Computed values

* monoclinic ZrO2 (space group P21/c), C on O's site next to Nb on Zr's site, charge -2, spin 1/2, on the O site with 4 Zr at a mean 2.21 Å, about C1 symmetry, nucleus: Zr with 7 O at 2.06 to 2.27 Å, 3.46 Å from the atom with the most spin: HSE06 hybrid DFT (remark: hardly checked against measurements for such a metal; the isotropic part lacks core polarization) ⁹¹Zr anisotropic hyperfine coupling constant b (A∥ = a + 2b) 0.25 MHz
* hafnium zirconate (space group Pc, monoclinic), lanthanum-hydrogen pair (La$_\text{Zr}$–H$_\text{i}$), polar orthorhombic phase, Hf and Zr in alternate (001) planes, charge -1, spin 1/2, about C1 symmetry, nucleus: Zr with 7 O at 2.12 to 2.38 Å and 1 H at 2.43 Å, with the most spin: DD-PBE0 on HSE06 geometries (remark: hardly checked against measurements for such a metal; this charge is never the stable one; the orbital term is left out, and may be large; the isotropic part lacks core polarization) ⁹¹Zr anisotropic hyperfine coupling constant b (A∥ = a + 2b) -12.1 MHz
* zircon-type ZrSiO$_4$, fluorine-nitrogen pair (F$_\text{O}$–N$_\text{O}$), charge +1, spin 1/2, about Cs symmetry, nucleus: Zr with 6 O at 2.07 to 2.25 Å, 1 N at 2.22 Å and 1 F at 2.61 Å, 2.22 Å from the atom with the most spin: HSE06 hybrid DFT (remark: the isotropic part lacks core polarization) ⁹¹Zr anisotropic hyperfine coupling constant b (A∥ = a + 2b) 1.07 MHz